Computed values

At the PBEsol+D3 level, GaBNP in No. 187 (+1.6% [11-20] uniaxial strain) shows an E$_{strain}$ of 4.040 meV per atom and a uniaxial tensile stress (negative in compression) of 5.651 GPa.
At the PBEsol level, Ge$_{2}$SiN$_{4}$ in No. 122 (-2% biaxial strain parallel to (001)) shows an E$_{strain}$ of 7.485 meV per atom and a mean in-plane stress (negative in compression) of -5.417 GPa.
At the PBEsol level, Cu$_{2}$InAlO$_{4}$ in No. 166 (+2% [0001] uniaxial strain) shows an E$_{strain}$ of 5.088 meV per atom.
At the r²SCAN+D3(BJ) level, paraelectric SbSI in Pnma (+1.2% uniaxial strain along [010]) shows an E$_{strain}$ of 0.735 meV per atom and a uniaxial tensile stress (negative in compression) of 0.656 GPa.
At the GFN1-xTB (tight binding) level, In$_{2}$Al$_{3}$NP$_{4}$ in No. 8 ((010) in-plane biaxial strain of +2%, no out-of-plane cell relaxation) shows an E$_{strain}$ of 7.904 meV per atom and a mean in-plane stress (negative in compression) of 2.880 GPa.
According to PBE, a nanosheet of Ge$_{2}$PtS$_{3}$Se$_{3}$ (in-plane ε$_{xx}$ = ε$_{yy}$ = +2%) has an E$_{strain}$ of 8.590 meV per atom and a mean in-plane 2D stress (positive = tensile) of 1.899 N/m.
According to PBEsol, ordered Hf$_{0.5}$Zr$_{0.5}$ in No. 187 (+2% biaxial strain parallel to (0001)) (remark: doubtful) has an E$_{strain}$ of 10.01 meV per atom.
At the PBEsol level, ScGa$_{3}$O$_{6}$ in No. 8 (+3% biaxial strain parallel to (001)) shows an E$_{strain}$ of 10.58 meV per atom and a mean in-plane stress (negative in compression) of 5.457 GPa.
According to RPBE, a nanosheet of MnFeBr$_{4}$ (uniaxial strain of +1% in the sheet plane, transverse to the shortest primitive vector) (remark: doubtful: it includes the strain energy of another functional's geometry) has an E$_{strain}$ of -3.377 meV per atom.
At the GFN1-xTB (tight binding) level, a sheet of MoSe2 (+1% biaxial strain in its plane) shows an E$_{strain}$ of 1.904 meV per atom and a mean in-plane 2D stress (positive = tensile) of 0.921 N/m.
At the PBE level, ordered Sn$_{0.125}$Si$_{0.875}$ in No. 215 (+0.5% biaxial strain parallel to (001)) shows an E$_{strain}$ of 0.471 meV per atom and a mean in-plane stress (negative in compression) of 0.715 GPa.
According to MACE-MPA-0 (machine-learned potential), SnSi in Pmma (-1% biaxial strain in the (010) plane) has an E$_{strain}$ of 1.291 meV per atom and a mean in-plane stress (negative in compression) of -0.783 GPa.
According to PET-OMAD-S (machine-learned potential), WMoN2 in P3m1 (+1.5% shear strain between [1-100] and [11-20]) has an E$_{strain}$ of 1.069 meV per atom and a tangential stress of 2.345 GPa.
At the PBEsol level, AgLiTaNbO6 in R3 (-2% uniaxial strain along [0001]) (remark: doubtful: it includes the strain energy of another functional's geometry) shows an E$_{strain}$ of -1.134 meV per atom.
At the PBE level, Cd$_{5}$S$_{2}$SeTe$_{2}$ in No. 119 (+2.4% [001] uniaxial strain) shows an E$_{strain}$ of 1.312 meV per atom and a uniaxial tensile stress (negative in compression) of 0.596 GPa.
At the PET-OMat-S (machine-learned potential) level, ScTaPd$_{6}$ in No. 123 (uniaxial [110] strain of +3%, laterally clamped) shows an E$_{strain}$ of 11.70 meV per atom and a uniaxial tensile stress (negative in compression) of 7.496 GPa.
At the PET-OMAD-S (machine-learned potential) level, LiC$_{6}$ in No. 191 ((0001) in-plane biaxial strain of +3%, no out-of-plane cell relaxation) shows an E$_{strain}$ of 46.17 meV per atom and a mean in-plane stress (negative in compression) of 27.16 GPa.
At the MACE-MPA-0 (machine-learned potential) level, Pb$_{2}$ZrNbO$_{6}$ in No. 225 (+0.75% [110]/[001] shear strain) shows an E$_{strain}$ of -18.89 meV per atom and a tangential stress of 0.542 GPa.
According to PBEsol, Cs$_{2}$Sn$_{2}$Br$_{3}$I$_{3}$ in No. 65 (-0.5% [100] uniaxial strain) has an E$_{strain}$ of 0.150 meV per atom and a uniaxial tensile stress (negative in compression) of -0.229 GPa.
At the GFN1-xTB (tight binding) level, In2PAs in P-4m2 (+2.25% uniaxial strain along [001]) shows an E$_{strain}$ of 1.661 meV per atom and a uniaxial tensile stress (negative in compression) of 0.878 GPa.
According to PBE, Na$_{2}$LiF$_{3}$ in No. 164 (+1% biaxial strain parallel to (0001)) has an E$_{strain}$ of 0.412 meV per atom and a mean in-plane stress (negative in compression) of 1.009 GPa.
According to SevenNet-0+D3(BJ) (machine-learned potential), RbKMnF4 in I4mm (+3% biaxial strain in the (100) plane, other dimensions held) has an E$_{strain}$ of 8.456 meV per atom and a mean in-plane stress (negative in compression) of 2.326 GPa.
At the rigid-ion Morse (force field) level, GeSi$_{2}$O$_{6}$ in No. 5 (-2% biaxial strain parallel to (001)) shows an E$_{strain}$ of 2.627 meV per atom and a mean in-plane stress (negative in compression) of -1.590 GPa.
At the SevenNet-l3i5 (machine-learned potential) level, ε-Cu3Sn in Pmmn (+2.4% biaxial strain in the (001) plane, other dimensions held) shows an E$_{strain}$ of 11.77 meV per atom and a mean in-plane stress (negative in compression) of 5.111 GPa.
At the PBE level, Ba$_{2}$AgSb in No. 225 (+3.38% [110]/[001] shear strain) shows an E$_{strain}$ of 2.078 meV per atom and a tangential stress of 0.537 GPa.
According to GFN1-xTB (tight binding), WSSe in No. 160 ((0001) in-plane biaxial strain of +1.5%, no out-of-plane cell relaxation) has an E$_{strain}$ of 5.499 meV per atom and a mean in-plane stress (negative in compression) of 3.253 GPa.
According to GFN1-xTB (tight binding), Ga$_{2}$AlPAs$_{2}$ in No. 6 (+1% biaxial strain parallel to (001)) has an E$_{strain}$ of 1.747 meV per atom and a mean in-plane stress (negative in compression) of 1.232 GPa.
At the non-SCC DFTB (tight binding) level, beta-Si$_{3}$N$_{4}$ (+1.2% biaxial strain parallel to (0001)) shows an E$_{strain}$ of 5.707 meV per atom and a mean in-plane stress (negative in compression) of 7.152 GPa.
According to PET-OMat-S (machine-learned potential), HfNiSi$_{2}$ in No. 31 (+1.5% biaxial strain parallel to (001)) has an E$_{strain}$ of 4.673 meV per atom and a mean in-plane stress (negative in compression) of 3.399 GPa.
At the MACE-MPA-0 (machine-learned potential) level, ordered Sn$_{0.5}$Si$_{0.5}$O$_{2}$ in No. 65 (+1.2% biaxial strain parallel to (010)) shows an E$_{strain}$ of 5.966 meV per atom and a mean in-plane stress (negative in compression) of 7.667 GPa.
At the PET-OMAD-S (machine-learned potential) level, C$_{3}$Si in No. 115 ((001) in-plane biaxial strain of +2%, no out-of-plane cell relaxation) shows an E$_{strain}$ of 11.96 meV per atom and a mean in-plane stress (negative in compression) of 11.60 GPa.
At the PBE level, ZnSnO$_{3}$ in No. 12 (+3.6% [010] uniaxial strain) (remark: doubtful: it includes the strain energy of another functional's geometry) shows an E$_{strain}$ of -0.899 meV per atom.